Calculated properties

Crystal, Symmetry, System, Method, Remark, Result
GaSc₂N₃, C2/m, -, GLLB-SC, -, calculated band gap 2.43 eV
calcium digermanide, P6₃mc, -, r²SCAN, doubtful: it includes the strain energy of another functional's geometry, energy of formation -0.54 eV/atom
ordered AlAs₀.₅Sb₀.₅, P3m1, +1% axial strain in the [0001] direction, PBE+D3(BJ), -, "hole mass (harmonic mean over directions) 0.228 m_e; energy relative to the unstrained cell 0.945 meV/atom; uniaxial stress, positive in tension 1.172 GPa"
iron oxychloride, -, nanosheet, PW91, -, net moment 1.29 μB/atom